DFT results

the reaction SiH3N(C(CH3)(NCH(CH3)2))(CH(CH3)2)* → SiH2N(C(CH3)(NCH(CH3)2))(CH(CH3)2)* + H* on Co(0001) was studied in RPBE//rev-vdW-DF2 (remark: a lower, chelated state may have been missed; the path may rise further; it probably has a faster way to split; only an estimate, as no saddle converged; further bonds break past the saddle; the reactant is unbound in this method, so this means little), where its ETS − EIS, with the adsorbed reactant as initial state equals 0.60 eV. the conversion of adsorbed CH3CH2I to adsorbed C2H5 plus adsorbed iodine on Rh(111) covered beforehand by 1.3 hfac per nm² (1.57 nm² cell, hfac: hexafluoroacetylacetonate) was studied in rev-vdW-DF2 (remark: this method missed its lab check on clean surfaces' barriers; further bonds break past the saddle), where its ETS − EIS, with the adsorbed reactant as initial state equals 0.29 eV and its reverse reaction barrier with respect to separately adsorbed products equals 1.51 eV. the reaction CH2NH2* → CH2* + NH2* on Al-terminated Ni2Al3(10-11) was studied in RPBE//rev-vdW-DF2, where its ETS − EIS, with the adsorbed reactant as initial state equals 1.36 eV. Within RPBE//rev-vdW-DF2, the reaction Ru(PhEt)(chd)* → Ru(cyclo[CH2CHCHCHCHCH])(PhEt)* + H* on Ru(10-15) precovered with 11.8 H per nm² (1.69 nm² cell, PhEt: ethylbenzene, chd: 1,3-cyclohexadiene) (remark: an adsorbate's ring lies on the surface, and has nearly left its metal; the barrier may be too low, as DFT didn't follow the whole path) is found to have an ETS − EIS, with the adsorbed reactant as initial state of 0.55 eV. the reaction SiI* → I* + Si* on Si/Ti-terminated Ti5Si3(0001) was studied in optB88-vdW//rev-vdW-DF2 (remark: the same calculation in rev-vdW-DF2 missed its lab check; the program warned about an electronic state; the saddle is mainly another motion than the bond's breaking), where its ETS − EIS, with the adsorbed reactant as initial state equals 0.53 eV. Within RPBE//rev-vdW-DF2, the reaction CH3I* → CH3* + I* on Al/Cu-terminated θ-CuAl2(101) is found to have an ETS − EIS, with the adsorbed reactant as initial state of 0.86 eV and a TS energy vs. gas-phase reactant of 0.90 eV. Within rev-vdW-DF2, the reaction H2O* → OH* + H* on Ir(211) precovered with 1.6 (Cp) per nm² (1.82 nm² cell) (remark: this method missed its lab check on clean surfaces' barriers) is found to have an ETS − EIS, with the adsorbed reactant as initial state of 0.56 eV and a reverse reaction barrier with respect to separately adsorbed products of 1.25 eV. the reaction BH3* → BH2* + H* on Mo(110) precovered with 6.2 I per nm² (1.12 nm² cell) was studied in rev-vdW-DF2 (remark: this method missed its lab check on clean surfaces' barriers), where its ETS − EIS, with the adsorbed reactant as initial state equals 0.14 eV, its reverse reaction barrier with respect to separately adsorbed products equals 0.50 eV and its transition-state destabilisation relative to the clean surface, both energies referenced to the gas (positive = less stable) equals 0.71 eV.